r2SCAN gives V8Au(101) in I4/mmm (5.8 Å slab) a work function φ of 3.86 eV. PBEsol gives La2GaTe(11-20) in R-3m (10.8 Å slab) a work function φ of 2.73 eV. TM predicts that a (100) slab of Ru4Ni3 (film thickness ~8 Å, {221}-oriented with respect to the parent cubic axes, Rh in place of the outermost Ru) has a work function φ of 4.71 eV. r2SCAN gives the (100) surface of SrMnGe in P4/nmm (7.9 Å film) (remark: doubtful) a work function φ of 2.86 eV.